crystal	symmetry	method	result
Bi2ScAlO6	P21/c	DFT (r2SCAN)	electron mass (at 4° from the normal to the ab plane) 0.47 m_e; electron mass (along b) 0.65 m_e; electron mass (at 4° from a) 1.1 m_e
triclinic O4PbRb4	P-1, #2	DFT (r2SCAN)	electron mass (at 29° from [1−10]) 0.52 m_e; electron mass (at 19° from [1−1−1]) 0.54 m_e; electron mass (at 19° from [110]) 0.55 m_e
rhombohedral Li4PmTe8Tm3	R-3m, #166	r2SCAN+rVV10	electron mass (in the ab plane) 0.39 m_e; electron mass (along c) 0.54 m_e
monoclinic CrFLiO3	C2/m, #12	DFT (r2SCAN)	electron mass (at 14° from [101]) 3.5 m_e; electron mass (along b) 3.6 m_e; electron mass (at 16° from [10−1]) 4.5 m_e
monoclinic AgF4Zn	P2_1/c, #14	DFT (r2SCAN)	electron mass (along b) 4.3 m_e
hexagonal Cs2Pd3S4	P6_3/mmc, #194	r2SCAN+rVV10	electron mass (in the ab plane) 1.0 m_e; electron mass (along c) 1.6 m_e
monoclinic FHfO4V	C2/m, #12	DFT (r2SCAN)	electron mass (along [10−1]) 1.1 m_e; electron mass (along b) 2.0 m_e; electron mass (at 19° from [101]) 3.4 m_e
YBO3	R-3c	DFT (r2SCAN)	electron mass (in the ab plane) 1.2 m_e; electron mass (along c) 1.2 m_e
monoclinic C8H20Cl4CuN2O4	P2_1/c, #14	r2SCAN+rVV10	electron mass (along c) 2.6 m_e; electron mass (along b) 2.9 m_e
monoclinic Ca3Na2O6Pb	C2/m, #12	DFT (r2SCAN)	electron mass (at 9° from the normal to the ab plane) 0.40 m_e; electron mass (at 9° from a) 0.50 m_e; electron mass (along b) 0.57 m_e
hexagonal K2NaSb	P6_3/mmc, #194	r2SCAN+rVV10	electron mass (in the ab plane) 0.17 m_e; electron mass (along c) 0.19 m_e
Lu2CI2	P-3m1	r2SCAN+rVV10	electron mass (in the ab plane) 0.32 m_e; electron mass (along c) 3.3 m_e
monoclinic Cl9K2Nb3	C2/m, #12	r2SCAN+rVV10	electron mass (at 11° from a) 16 m_e; electron mass (along b) 21 m_e; electron mass (at 11° from the normal to the ab plane) 24 m_e
trigonal AsCrO6Ti	P-31c, #163	r2SCAN+U	electron mass (in the ab plane) 3.7 m_e; electron mass (along c) 2.9 m_e
orthorhombic strontium peroxide	Pnma, #62	DFT (r2SCAN)	electron mass (along c) 0.35 m_e; electron mass (along a) 0.76 m_e; electron mass (along b) 5.2 m_e
LiZnP3O9	P212121	DFT (r2SCAN)	electron mass (along b) 0.52 m_e; electron mass (along a) 0.52 m_e; electron mass (along c) 0.54 m_e
KLuGeSe3	P21/m	r2SCAN+rVV10	electron mass (along b) 0.15 m_e; electron mass (at 4° from a) 1.4 m_e; electron mass (at 4° from the normal to the ab plane) 12 m_e
monoclinic F6K5Tl	C2/m, #12	DFT (r2SCAN)	electron mass (at 6° from the normal to the ab plane) 0.88 m_e; electron mass (at 6° from a) 1.2 m_e; electron mass (along b) 1.2 m_e
triclinic lithium pyrophosphate	P-1, #2	DFT (r2SCAN)	electron mass (at 22° from the normal to the ac plane) 0.58 m_e; electron mass (at 30° from [10−1]) 0.63 m_e; electron mass (at 8° from [1−11]) 0.65 m_e
monoclinic phosphorus trioxide	P2_1/m, #11	r2SCAN+rVV10	electron mass (at 3° from the normal to the ab plane) 1.4 m_e; electron mass (along b) 1.7 m_e; electron mass (at 3° from a) 4.9 m_e
orthorhombic AsO5P	P2_12_12_1, #19	DFT (r2SCAN)	electron mass (along a) 0.47 m_e; electron mass (along c) 0.53 m_e; electron mass (along b) 0.61 m_e
tetragonal Ba5Ho8O21Zn4	I4/m, #87	DFT (r2SCAN)	electron mass (in the ab plane) 5.8 m_e; electron mass (along c) 1.0 m_e
monoclinic Ag2F6PdSr	P2_1/c, #14	DFT (r2SCAN)	electron mass (at 3° from the normal to the bc plane) 5.8 m_e; electron mass (along b) 20 m_e; electron mass (at 3° from c) 27 m_e
orthorhombic AgO13Sb5	Cmcm, #63	DFT (r2SCAN)	electron mass (along b) 0.28 m_e; electron mass (along a) 0.30 m_e; electron mass (along c) 0.31 m_e
C20H32Cl9In3P4	P1	r2SCAN+rVV10	electron mass (at 5° from b) 2.7 m_e; electron mass (at 19° from [101]) 9.3 m_e; electron mass (at 19° from [10−1]) 11 m_e
monoclinic AcCs3Np2Te6	C2/m, #12	r2SCAN+rVV10	electron mass (along b) 0.36 m_e; electron mass (normal to the bc plane) 0.53 m_e; electron mass (along c) 0.72 m_e
C16H15AgN4O3S	P-1	r2SCAN+rVV10	electron mass (at 6° from [110]) 1.1 m_e; electron mass (at 25° from a) 3.8 m_e; electron mass (normal to the ab plane) 25 m_e
orthorhombic iodosyl trifluoride	P2_12_12_1, #19	r2SCAN+rVV10	electron mass (along c) 0.73 m_e; electron mass (along b) 1.3 m_e; electron mass (along a) 1.4 m_e
hexagonal KPZn	P6_3/mmc, #194	DFT (r2SCAN)	electron mass (in the ab plane) 0.33 m_e; electron mass (along c) 0.55 m_e
monoclinic AgF6Na2Y	P2_1/c, #14	DFT (r2SCAN)	electron mass (along b) 0.61 m_e; electron mass (at 2° from a) 0.65 m_e; electron mass (at 2° from the normal to the ab plane) 0.73 m_e
triclinic C9H14Br2O2	P-1, #2	r2SCAN+rVV10	electron mass (at 17° from the normal to the bc plane) 7.1 m_e; electron mass (at 17° from the normal to the ac plane) 10 m_e; electron mass (at 17° from c) 31 m_e
CeIn2PuSe4	P2/m	r2SCAN+rVV10	electron mass (along a) 5.0 m_e; electron mass (along b) 6.8 m_e; electron mass (normal to the ab plane) 37 m_e